SrYCuSe2S (Cmcm), (130) surface, ending in Cu over SrS
functional: DFT-r2SCAN
outward shift δz of outer Cu atoms with respect to mid-slab: -0.56 Å

Mg₆ZrO₈ (Fm-3m), Li substituting for Mg (Li_Mg)
functional: r2SCAN with HSE06 band edges
remark: further charges may be stable; The perfect crystal gains by a distortion that a defect or a carrier set off in another calculation, so it is probably unstable at 0 K, and these numbers are for the undistorted form
charge-state transition level (0/−) referenced to the VBM: 1.13 eV
charge-state transition level (0/−) under the CBM: 5.08 eV

C10H8CdN6S2 (Cmce), C vacancy, site 16g at 0.17 0.17 0.15, in equilibrium with the phases into which the crystal would decompose
functional: r2SCAN+rVV10 with HSE06 band edges
remark: further charges may be stable; Its formation energy is below zero at every Fermi level, so either the crystal takes up this defect in bulk, or a competing phase that would limit it isn't listed
E_f(q = 0, EF = E_VBM): -0.33 eV

columbite-type zinc metavanadate, (110) facet, outermost layer O, subsurface O and V, from the bulk band edges
functional: DFT-r2SCAN
ionisation energy: 8.8 eV

Ru₂B₃ (P6₃/mmc), (10-10) facet, outermost layer Ru₂B₃, subsurface Ru₂B₃
functional: DFT-r2SCAN
direction-averaged surface stress (tensile positive): 0.6 N/m

α-cuprous aluminum chloride, Cl self-interstitial (Clᵢ)
functional: r2SCAN with HSE06 band edges
remark: further charges may be stable
unpaired-spin count for q = 0: 1
unpaired-spin count for q = -1: 0.00

BAs (F-43m), Cl migration by the interstitial mechanism, zinc-blende, charge +1
functional: DFT-r2SCAN
Em (3D): 1.65 eV

Ba₂ZnGe₂O₇ (P-42₁m), F substituting for O (F_O), 8f site, fractional coordinates 0.08, 0.18, 0.81
functional: r2SCAN with HSE06 band edges
charge-state transition level (+/−) referenced to the VBM: 3.44 eV
charge-state transition level (+/−) under the CBM: 1.60 eV

orthorhombic cobalt diselenide, (120) facet, outermost layer a half-occupied layer of Co, subsurface 2 Se
functional: DFT-r2SCAN
outward shift δz of outer Co atoms with respect to mid-slab: -1.77 Å

bixbyite scandium(III) oxide, migration of the Li interstitial, charge state +1
functional: CCSD(T) embedded in RPA+
remark: this method missed its lab check
Em (3D): 0.52 eV

zinc-blende gallium(III) arsenide, Sn substituting for Ga (Sn_Ga), optimal growth conditions for forming the defect
functional: r2SCAN with HSE06 band edges
remark: further charges may be stable
E_f(q = +1, EF = E_VBM): -0.39 eV
E_f(q = 0, EF = E_VBM): 0.96 eV
E_f(q = -1, EF = E_VBM): 3.10 eV

MgAs₂Se₄ (R-3m)
functional: r2SCAN+rVV10
energy cost of exfoliation per unit area (ΔE_exf): 19.5 meV/Å^2
exfoliation energy per atom: 35 meV per atom
single-layer ionisation potential: 5.54 eV
single-layer electron affinity: 4.45 eV

monoclinic hafnium dioxide, Y–Mg defect pair (Y_Hf–Mg_Hf)
functional: DFT-HSE06
pair binding energy for (Mg_Hf-Y_Hf)′ formed from Mg_Hf× + Y_Hf′ (energy cost of separating the pair): 0.26 eV
pair binding energy for (Mg_Hf-Y_Hf)′′′ formed from Mg_Hf′′ + Y_Hf′ (energy cost of separating the pair): -0.31 eV

TmIr2 (Fd-3m), (111) surface, ending in half a plane of Tm over Ir
functional: DFT-r2SCAN
vacuum work function: 3.9 eV

HfCu₂P₂ (P-3m1), neutral P vacancy (V_P), under phosphorus-rich conditions
functional: DFT-r2SCAN
energy of formation with atoms fixed at their unrelaxed positions: 3.25 eV
change in total magnetic moment: 0.0 μB

C₈H₁₃CdCl₂N₅O₄ (P-1), F substituting for O (F_O), 2i site at (0.22, 0.92, 0.41)
functional: r2SCAN+rVV10 with HSE06 band edges
remark: further charges may be stable
charge-state transition level (+/−) referenced to the VBM: 2.17 eV
charge-state transition level (+/−) under the CBM: 2.28 eV